According to PBE, a neutral vacancy on the copper sublattice in Al4CuRu in I422, #97 (24-atom supercell, referenced to the pure elements) (remark: doubtful: it includes the strain energy of another functional's geometry) has a formation enthalpy of 1.0 eV. At the r2SCAN+rVV10 level, a neutral vacancy on the molybdenum sublattice (next to 6 S) in WMoS3Se in P3m1, #156 (36-atom supercell, referenced to the pure elements) (remark: doubtful: it includes the strain energy of another functional's geometry) shows a formation enthalpy of 7.0 eV. According to rev-vdW-DF2, a neutral vacancy on the tellurium sublattice (next to 3 Ta) in WTaTe4 in P-6m2, #187 (24-atom supercell, referenced to the pure elements) has a formation enthalpy of 2.4 eV. At the r2SCAN level, SnSi2Ge3 in Pmn21, #31 shows a lattice parameter along the a axis of 4.051 Å, a unit cell dimension b of 12.21 Å, a unit cell dimension c of 5.707 Å, a crystal density of 4.619 g/cm³, a mean distance to the closest neighbouring atom of 2.430 Å and a shortest distance between non-H atoms of 2.384 Å. According to PET-OMAD-S+D3(BJ) (machine-learned potential), a (010)-oriented ordered GaAs0.8Sb0.2 surface in Cm, #8 (film thickness 8.2 Å) has a surface formation energy of 0.9 J m-2. At the HSE06@PBE level, a free-standing 2D crystal of PbSe in Cmcm, #63 (1 layer thick) shows a calculated E_g of 1.7 eV. Measurements on bulk PbSe (phase not stated) find a band gap of 0.27 eV (bulk). At the r2SCAN level, germanium on the phosphorus site in AlGaPSb in R3m, #160 (substituted fraction x = 1/7) (remark: doubtful: it includes the strain energy of another functional's geometry) shows a substitutional energy of 1.1 eV. At the PET-OMat-S (machine-learned potential) level, the (001) surface of ZrTiSi4 in C2/m (21.7 Å film) shows a surface formation energy of 1.5 J m-2. According to PBEsol, AlPO4 in I-4, #82 has a lattice parameter along the a axis of 5.056 Å, a unit cell dimension c of 7.418 Å, a crystal density of 2.136 g/cm³, a mean distance to the closest neighbouring atom of 1.568 Å and a mean P–neighbor distance (4 nearest neighbors) of 1.533 Å. When AlPO4 (phase not stated) is measured, the density is 2.57 g/cm³ (single crystal). At the PBE level, carbon on the arsenic site in Zn4Li4AsP3 in P-43m, #215 (substituted fraction x = 1/4) shows a lattice parameter along the a axis of 5.741 Å, a mean dopant–neighbour distance over the 8 closest atoms of 2.245 Å and a relative change in mean atomic volume of -3.116 %. According to PBEsol, the (100) surface of MgFeF4 in Cmmm (10.0 Å film) has a surface formation energy of 0.6 J m-2. At the PBEsol level, a (001)-oriented CaCl2-type CaBr2 surface in Pnnm, #58 (film thickness 6.5 Å) shows an ionization potential of 6.2 eV. According to PBE0, the (110) surface of Si2N2O in Cmc21 (9.4 Å film) has an ionization potential of 8.0 eV. According to PBE, a (100)-oriented ordered Sn0.4Ge0.6 surface in C2/m, #12 (12.5 Å film with H-terminated surfaces) has a calculated E_g of 0.2 eV. At the r2SCAN level, PtNi2CoHf2Si4 in Cm, #8 shows an electronic DOS in a window of about ±0.4 eV centered on the Fermi energy of 0.398 states/eV per atom, a spin polarization P close to the Fermi level of -6.75 % and a maximum site-projected spin moment of 1.067 μ_B. According to HSE06@PBE, a (110)-oriented ZnTe surface (film thickness 13.1 Å) has a calculated E_g of 2.3 eV. In the lab, bulk ZnTe (zinc blende, F-43m) shows a band gap of 2.25 eV. According to SevenNet-l3i5 (machine-learned potential), a neutral C vacancy (site 1 of 4) in GeSi4C4Sn in Cm (30-atom cell, from the pure elements) has a formation enthalpy of 0.3 eV. At the LDA level, a film with its surfaces parallel to the (110) planes of TlNa (~8 Å thick) shows an electronic DOS in a window of about ±0.2 eV centered on the Fermi energy of 0.561 states/eV per atom. At the PBEsol level, a (11-20)-oriented AlAgTe2 surface in P3m1, #156 (film thickness 6.6 Å) shows a surface formation energy of 0.2 J m-2. According to HSE06@PBE, the (010) surface of NaLiY2Se4 in C2/m (6.1 Å film) has a calculated E_g of 2.3 eV. According to LAK, bismuth on the tellurium site (next to 3 Sb) in GeSb2Te4 in R3m, #160 (substituted fraction x = 1/16) (remark: doubtful: it includes the strain energy of another functional's geometry) has a substitutional energy of 0.2 eV. At the rev-vdW-DF2 level, a free-standing 2D crystal of Ge2Sc2S5 in P-3m1, #164 (2L) shows an ionization potential of 6.2 eV. At the PBEsol level, a (001)-oriented Al4Ni3 surface in C2/m, #12 (film thickness 9.0 Å) shows a mean distance to the closest neighbouring atom of 2.375 Å, a slab thickness d between the centres of the outermost atoms of 7.391 Å and a separation of the closest pair of atoms of 2.340 Å. At the r2SCAN level, Ca4F6BrCl in Pm, #6 (remark: doubtful) shows a hole eff. mass (directional harmonic avg.) of 1.488 m_e.